DFT results

* amorphous HfO2 with 6.7 OH per nm², then modified (added HCl: 3.3 per nm²), recoil ejection of HfCl(OH2) from the surface, kick along the outward normal to the group fragment of 1 Hf, 1 Cl, 1 O and 2 H as a whole, which has 5 Hf-O bonds to the surface and whose Hf lies 2.37 Å below the highest atom, 1.19 nm² cell at 0 K: r²SCAN molecular dynamics (remark: not checked against measurements; a learned potential made the glass) estimated asymptotic outward kinetic energy of HfCl(OH)3(OH2) for an initial recoil energy of 17.02 eV 4.54 eV, estimated asymptotic outward kinetic energy of HfCl(OH)3(OH2) for an initial recoil energy of 28.36 eV 12.74 eV